* clean Ge(001)-2×1, reaction AsH3(g) → AsH2* + H* (dissociative adsorption; AsH2 goes to the B atom and H to the Ge atom) at the two atoms of one dimer (bare Ge and bare B), 2.56 nm² cell: r2SCAN+rVV10 R(As-B) in the transition-state geometry, new bond 2.05 Å, R(H-Ge) in the transition-state geometry, new bond 1.99 Å, TS bond length of the As–H bond that is cleaved 1.71 Å, minimum possible magnitude of the imaginary frequency at the saddle point 879 cm⁻¹